| Compound | Space group | Functional | Remark | Energy of mixing from PbS and HgS in the Fm-3m structure [meV/atom] |
|---|---|---|---|---|
| cubic mercury lead sulfide (HgPb3S4) | Pm-3m, no. 221 | WC | doubtful: it includes the strain energy of another functional's geometry | 33.56 |